With r2SCAN+rVV10//rev-vdW-DF2, we obtain for the reaction Ir(acac)(CO)2* + H* → Ir(CO)2* + Hacac* on Ir(100) (Hacac: acetylacetone (enol), acac: acetylacetonate) (remark: the same calculation in rev-vdW-DF2 missed its lab check; the saddle is only one stage's, and another may be higher; DFT didn't follow the whole path) an E_a relative to separately adsorbed reactants of 1.05 eV.
Calculations on conversion of surface-bound cyclo[C(CHCH2)CH(O)CHCHCH] to cyclo[C(CHCH)CH(O)CHCHCH] by O adatoms, with OH* as co-product, on Rh(100) with r2SCAN+rVV10//rev-vdW-DF2 (remark: the same calculation in rev-vdW-DF2 missed its lab check) yield an E_a relative to separately adsorbed reactants of 1.36 eV.
With optB88-vdW//rev-vdW-DF2, we obtain for Mo(CH3)Cl3* + H* → MoCl3* + CH4* on Mo(111) (remark: the same calculation in rev-vdW-DF2 missed its lab check; only an estimate, as no saddle converged; further bonds break past the saddle) an E_a relative to separately adsorbed reactants of 0.71 eV.
Calculations on the reaction Pt(MeCp)(CH3)3* + O* → Pt(CH3)3* + cyclo[C(CH3)(O)CHCHCHCH]* on Pt(111) with rev-vdW-DF2 (remark: this method missed its lab check; only an estimate, as no saddle converged) yield an E_a relative to separately adsorbed reactants of 0.76 eV.